Calculated properties

Compound & Functional & Minimum Hf-Hf internuclear distance [Å] \\
\hline
(213̄4) twin grain boundary in hcp hafnium & r2SCAN & 2.76 \\